Computed values

Compound, Symmetry, Case, Functional, Remark, Mean distance from Al to 3 O neighbours (for the defect's Al) [Å]
alpha-quartz SiO2, P3_221, "Al(Si)-K(i) complex, defect charge 0, C1 point symmetry", PBEsol at r2SCAN's lattice, -, 1.732
HfSiO4, I41/amd, "Al on Si's site next to a vacancy of O, charge 0, Cs symmetry", RPBE at r2SCAN's lattice, -, 1.726
cubic Y2O3, Ia-3, "Al(Y)-Hf(Y) complex, defect charge +1, C1 point symmetry", HSE06 at r2SCAN's lattice, the structure may be metastable in r2SCAN, 1.831